Simulation summary

glassy InGaZnO4, O atom (neighbours Ga at 1.83 Å (which has 3 O), Ga at 1.92 Å (5 O), Zn at 1.92 Å (4 O); 3.72 Å from the defect) at an O vacancy holding one H (charge 0; as H on metal; the missing O was bonded to 1 Ga and 2 Zn; nearest metals Zn at 1.9 Å, Ga at 1.9 Å, Zn at 2.2 Å, Ga at 2.8 Å and Zn at 2.9 Å) by HSE06 on r²SCAN geometries (remark: not checked against measurements; a learned potential made the glass; the structure isn't a minimum in HSE06; this form is never the stable one in HSE06) → isotropic component of the ¹⁷O hyperfine tensor -33.6 MHz, ¹⁷O hyperfine principal value (smallest in magnitude) -18.8 MHz, principal ¹⁷O HFCC (middle in magnitude) -19.4 MHz, largest-magnitude principal value of the ¹⁷O hyperfine tensor -62.6 MHz